Calculated properties

Crystal & Symmetry & System & Method & Remark & Result \\
\hline
polar o-HfO₂ co-doped on the cation sublattice with La (6.25%) and Ta (6.25%) & - & (001) film, in-plane biaxial strain +2%, a single quasi-random Hf₂₈La₂Ta₂O₆₄ configuration & r²SCAN+rVV10 & - & effective coordination number of O 3.2; mean bond length of O 2.140 Å \\
the reaction CHCHCHCH* → CHCHCHC* + H* on Ru(0001) & - & - & rev-vdW-DF2 & - & C-H distance in the transition state (breaking bond) 1.58 Å; magnitude of the transition state's imaginary frequency (rigid slab) 802 cm-1; net Bader charge on the adsorbate in the transition state -0.87 e; zero-point correction to the forward barrier -0.11 eV \\
an O vacancy with added 2 F near the interface of amorphous Al2O3 on amorphous InGaZnO4 & - & 0.2 Å into the amorphous InGaZnO4 from interface 1 & r²SCAN & one site in one model; a lower structure may be missing; includes a wider rearrangement of the stack; not checked against measurements & binding energy (positive if bound) relative to 2 separate atoms of interstitial F 6.3 Å into the amorphous InGaZnO4 (Fermi level at the CBM of amorphous InGaZnO4) 1.42 eV \\
amorphous InGaZnO₄ network & - & reaction Zn-O + H2O → Zn-OH + H-O of one molecule with one Zn-O bond, at one 1.97 Å bond chosen for a low-energy saddle point, where the Zn under attack has 4 O neighbours and the leaving O has 2 Zn and 2 In, its other bonds lying at 84°, 113° and 166° to this one & rev-vdW-DF2 on r²SCAN+rVV10 geometries & the same calculation in r2SCAN+rVV10 missed its lab check on reaction energies; a learned potential made the glass; other bonds change too; the search is unsure in glasses with a metal; the attacked bond doesn't fully break & reaction energy (from the free gas and the empty glass, negative if favourable) -0.24 eV \\
bare molybdenum(110) & - & trichloro(propyl)silane adsorbed, 1.12 nm² surface unit cell & optB88-vdW//r²SCAN+rVV10 & not checked against measurements & molecular adsorption energy (negative if bound) -0.97 eV \\
rhombohedral GeTe & - & vanadium atom occupying a germanium lattice site, μ_i = μ_i(pure element) for every species & HSE06 & a hybrid suits this metal reservoir poorly; not checked against measurements & formation energy with Fermi level in mid gap -1.57 eV; most stable charge with Fermi level in mid gap 0.00 e; formation energy with Fermi level at valence band top (charge 0) -1.57 eV \\
a parallel bilayer of PtS2 on HfS2 midway between AbC AbC and AbC BcA stacking & - & sites lettered from the bottom, anions in capitals, strained to a common lattice & HSE06-D3(BJ) on r²SCAN+rVV10 geometries & not checked against measurements & electrostatic potential step (vacuum above minus below) -33.4 mV \\
Σ49 (853)[-111] symmetric tilt grain boundary in fcc Al & - & - & PBEsol & the same calculation in r2SCAN missed its lab check & grain boundary energy 0.572 J/m² \\
a-SiO₂ substrate with 4.1 Si-CH₃ sites per square nanometre & - & Mo(CO)6 adsorbed, lateral cell area 1.45 nm², under 10 Pa of gas & transition-state theory on HSE06-D3(BJ)//r²SCAN+rVV10 & not checked against measurements; one patch of a glass that a learned potential made; the slab may have a lower form & log10 of the equilibrium fractional coverage by the intact molecule, ignoring reactions (250 °C) -7.3 \\
third transition state in the aqueous cleavage of the Si-N bond of SiF3-N(SiH3)2 (a cluster model of silicon nitride) by water (helped by F⁻) & - & 3 further explicit waters, etchant at 1 mol/L, associative path; at this point: 2 H transfers & ωB97M-V/SMD//B3LYP-D4 & - & Si-N Wiberg bond order (bond to the leaving group) 0.57; intrinsic atomic orbital charge on the central Si 1.91 e; intrinsic atomic orbital charge on the leaving N -1.33 e \\
clean (110) surface of molybdenum in comparison with amorphous TiO₂ bearing 4.1 OH per square nanometer & - & initial uptake of MoO2Cl2 after the inhibitor butanal (100 Pa; a layer with a one-molecule gap in each cell wherever it stays), at 10 Pa precursor & transition-state theory on rev-vdW-DF2//r²SCAN+rVV10 (no better than guessing on published processes) & this method missed its lab check on sticking probabilities; first steps on ideal surfaces, not a film's selectivity; one patch of a glass that a learned potential made; this approach missed its lab check on selectivity; uptake on Mo(110) is rough; uptake on TiO2 is rough & log10 of the uptake rate on Mo(110) over that on TiO2 (250 °C) 0.0; log10 of the uptake rate on Mo(110) over that on TiO2 (400 °C) 0.4 \\
tetragonal P42/nmc ZrO₂ with N occupying 3.12% of anion sites and compensating V_O on 1.56% of O sites & - & epitaxially constrained to the polar phase's 0% biaxially strained (001) plane, in its own most stable orientation, Zr₃₂O₆₁N₂ cell & r²SCAN+rVV10 & not checked against measurements & shortest edge of the pseudocubic cell 5.064 Å; middle edge of the pseudocubic cell 5.080 Å; longest edge of the pseudocubic cell 5.266 Å \\
amorphous form of In₂O₃ & - & O atom (bonded to 3 In; 2.86 Å from the defect) at interstitial H (charge -1; as H on metal; nearest metals In at 1.8 Å, In at 2.0 Å, In at 2.8 Å, In at 3.2 Å and In at 3.3 Å) & r²SCAN & such values missed their lab check; a learned potential made the glass; usually not the lowest form at this charge; the sign means little, as η is near 1 & quadrupole coupling C_Q of ¹⁷O 5.83 MHz; field-gradient asymmetry η 0.90 \\
pristine (111) face of Cu₂O & - & ordered monolayer of the amine C10H6F17N (R-NH2 → RNH2*, R = 1H,1H,2H,2H-perfluorodecyl), molecular coverage 2.15 nm⁻², 2 per periodic cell & rev-vdW-DF2 & this kind of calculation missed its lab check; such tilts were far too large; a non-stoichiometric surface may be more stable; includes a rearrangement of the surface & mean tilt of the tails from the surface normal 60.5 degrees \\
cubic O₃Y₂ & No. 206 & V(O)-V(O) pair, charge -1, spin 1/2, about C2 symmetry, nucleus: O with 4 Y at 2.22 to 2.34 Å, 2.34 Å from the atom with the most spin, mean of 2 alike & r²SCAN on HSE06 geometries & in a test radical the isotropic part was over 25% off the all-electron value & isotropic ¹⁷O hyperfine coupling a -9.91 MHz; axial ¹⁷O hyperfine coupling b (A∥ = a + 2b) -2.57 MHz \\
elementary step CH₃C(CH₂)CH₃* + * → CH₃C(CH)CH₃* + H* on Cu(111) & - & - & non-spin-polarized r²SCAN+rVV10//rev-vdW-DF2 & the same calculation in rev-vdW-DF2 missed its lab check; these minima needn't be the lowest & forward barrier from the local minimum just before the transition state 1.384 eV; reverse barrier from the local minimum just after the transition state 0.807 eV \\